Computed values

At the r²SCAN molecular dynamics level, the recoil ejection of NH4 from the surface of aminated monoclinic HfO2(001), with 3.8 bridging NH2 and 3.8 bridging OH per nm², then modified (added HCl: 5.7 per nm²) (kick along the outward normal to the group NH4 as a whole, which has no covalent bonds to the surface and whose N lies 0.54 Å below the highest atom, 1.06 nm² cell at 0 K, one trajectory after a recoil of 1.122 eV, the departing fragment being the kicked atoms with any ligands that hung on them, less any that have broken away) (remark: may be off, as the trajectory didn't conserve energy well) shows a normal kinetic energy of the departing fragment at 175.3 fs of 0.09 eV.